Computed values

formula; symmetry; case; functional; result; experimental value
Hf₄SbC₂As; P-6m2; -; r2SCAN; "theoretical density 11.71 g cm⁻³; average nearest-neighbour interatomic distance 2.449 angstrom; cell length a 3.418 angstrom; lattice parameter c 13.10 angstrom; mean bond length between the Sb site and its 12 nearest neighbours 3.205 angstrom"; -
CsCdBiCl₆; P312; -; r2SCAN; "theoretical density 3.379 g cm⁻³; average nearest-neighbour interatomic distance 2.751 angstrom; cell length a 6.994 angstrom; lattice parameter c 7.737 angstrom; mean bond length between the Cs site and its 6 nearest neighbours 3.503 angstrom"; -
fluorite CaF₂; -; uniaxial strain ε = +2% along [110]; r2SCAN; "theoretical density 3.197 g cm⁻³; average nearest-neighbour interatomic distance 2.345 angstrom; shortest Ca–neighbor distance in the first coordination shell 2.345 angstrom; longest Ca–neighbour distance in the first coordination sphere 2.379 angstrom; average transverse strain -0.590 %"; unstrained CaF2 (fluorite, Fm-3m): density = 3.179 g/cm³ (at STP)
BaVNiSb2; I-4m2; -; r2SCAN; "theoretical density 6.397 g cm⁻³; average nearest-neighbour interatomic distance 2.812 angstrom; cell length a 4.311 angstrom; lattice parameter c 13.70 angstrom; mean bond length between the Sb site and its 4 nearest neighbours 2.610 angstrom"; -
BeCd₃S₂Se₂; R3m; -; r2SCAN; "theoretical density 4.891 g cm⁻³; average nearest-neighbour interatomic distance 2.417 angstrom; cell length a 4.063 angstrom; lattice parameter c 40.49 angstrom; mean bond length between the Cd site and its 4 nearest neighbours 2.563 angstrom"; -
OsGaTl; I4mm; -; r2SCAN; "theoretical density 14.36 g cm⁻³; average nearest-neighbour interatomic distance 2.648 angstrom; cell length a 3.306 angstrom"; -
Be₅STe₄; R3m; -; HSE06; "theoretical density 4.718 g cm⁻³; average nearest-neighbour interatomic distance 2.330 angstrom; cell length a 3.886 angstrom; lattice parameter c 47.44 angstrom; mean bond length between the Be site and its 4 nearest neighbours 2.379 angstrom"; -
MoO₃; R-3c; -; r2SCAN; "theoretical density 4.697 g cm⁻³; cell length a 5.182 angstrom; lattice parameter c 13.13 angstrom; mean bond length between the Mo site and its 6 nearest neighbours 1.897 angstrom"; MoO3 (Pnma): density = 4.7 g/cm³ (298 K)
Ga₂ScAsS₃; Cm; -; r2SCAN; "theoretical density 3.423 g cm⁻³; average nearest-neighbour interatomic distance 2.308 angstrom; cell length a 13.68 angstrom; length of lattice vector b 3.879 angstrom; lattice parameter c 6.573 angstrom; β (conventional cell) 98.67 degrees"; -
Ti2ZrAl6; P6/mmm; -; r2SCAN; "theoretical density 3.866 g cm⁻³; average nearest-neighbour interatomic distance 2.628 angstrom; cell length a 7.584 angstrom; lattice parameter c 3.008 angstrom; mean bond length between the Ti site and its 14 nearest neighbours 2.941 angstrom"; -
NaIF₂; P6₃/mmc; -; r2SCAN; "theoretical density 3.742 g cm⁻³; average nearest-neighbour interatomic distance 2.215 angstrom; cell length a 4.002 angstrom; lattice parameter c 12.02 angstrom; mean bond length between the I site and its 2 nearest neighbours 2.130 angstrom"; -
BeCd₃SeTe₃; P3m1; -; r2SCAN; "theoretical density 5.512 g cm⁻³; average nearest-neighbour interatomic distance 2.629 angstrom; cell length a 4.384 angstrom; lattice parameter c 14.62 angstrom; mean bond length between the Be site and its 4 nearest neighbours 2.583 angstrom"; -